DFT results

Within r2SCAN, CoNi₁₂Rh₃ (space group P4/mmm, no. 123) is found to have a mean net atomic charge of Co from Bader analysis of 0.23 e, a mean net atomic charge of Ni from Bader analysis of 0.06 e and a mean net atomic charge of Rh from Bader analysis of -0.33 e.
Within r2SCAN+U+rVV10, K3Na3MnI8 (space group R-3m) is found to have a mean net atomic charge of K from Bader analysis of 0.82 e, a mean net atomic charge of Na from Bader analysis of 0.87 e, a mean net atomic charge of Mn from Bader analysis of 1.24 e and a mean net atomic charge of I from Bader analysis of -0.79 e.
Within r2SCAN+rVV10, Hg₂BrF₂ (space group P-1, no. 2) is found to have a mean net atomic charge of Hg from Bader analysis of 0.89 e, a mean net atomic charge of Br from Bader analysis of -0.37 e and a mean net atomic charge of F from Bader analysis of -0.71 e.
Within r2SCAN+U, CaNi₂RuO₆ (space group R3, no. 146) is found to have a mean net atomic charge of Ca from Bader analysis of 1.60 e, a mean net atomic charge of Ni from Bader analysis of 1.38 e, a mean net atomic charge of Ru from Bader analysis of 2.12 e and a mean net atomic charge of O from Bader analysis of -1.08 e.
ScIrGa₂ (space group P2₁/m, no. 11) was studied in r2SCAN, where its mean net atomic charge of Sc from Bader analysis equals 1.64 e, its mean net atomic charge of Ir from Bader analysis equals -1.76 e and its mean net atomic charge of Ga from Bader analysis equals 0.06 e.
Within r2SCAN, Sc4IrZn3 (space group P4/mmm) is found to have a mean net atomic charge of Sc from Bader analysis of 1.51 e, a mean net atomic charge of Ir from Bader analysis of -2.47 e and a mean net atomic charge of Zn from Bader analysis of -1.19 e.
LiBa2Al(CN2)4 (space group P212121) was studied in r2SCAN, where its mean net atomic charge of Li from Bader analysis equals 0.89 e, its mean net atomic charge of Ba from Bader analysis equals 1.63 e, its mean net atomic charge of Al from Bader analysis equals 2.52 e, its mean net atomic charge of C from Bader analysis equals 1.74 e and its mean net atomic charge of N from Bader analysis equals -1.71 e.
Within r2SCAN, KVNiAs₂ (space group I-4m2, no. 119) is found to have a mean net atomic charge of K from Bader analysis of 0.79 e, a mean net atomic charge of V from Bader analysis of 1.19 e, a mean net atomic charge of Ni from Bader analysis of -0.08 e and a mean net atomic charge of As from Bader analysis of -0.95 e.